Computed values

transition-state theory on optB88-vdW//r2SCAN+rVV10 (no better than guessing on published processes) run on clean Cu(111) compared with amorphous SiO₂ with an OH density of 4.1 nm⁻², initial uptake of (1,3-cyclohexadiene)(methylcyclopentadienyl)iridium with no inhibitor, p_precursor = 10 Pa (remark: r2SCAN+rVV10 missed its lab check on sticking probabilities; first steps on ideal surfaces, not a film's selectivity; one patch of a glass that a learned potential made; the limits are for a further step that takes 1 s or no time; the slab has a lower form; this approach missed its lab check on selectivity) finished: lower bound on the orders of magnitude by which uptake is faster on Cu(111) than on SiO₂ at 150 °C = -5.4, lower bound on the orders of magnitude by which uptake is faster on Cu(111) than on SiO₂ at 250 °C = -4.3, lower bound on the orders of magnitude by which uptake is faster on Cu(111) than on SiO₂ at 350 °C = -4.4, upper bound on log10 of the uptake-rate ratio, Cu(111) to SiO₂, at 150 °C = -2.5, upper bound on log10 of the uptake-rate ratio, Cu(111) to SiO₂, at 250 °C = -0.1, upper bound on log10 of the uptake-rate ratio, Cu(111) to SiO₂, at 350 °C = 2.5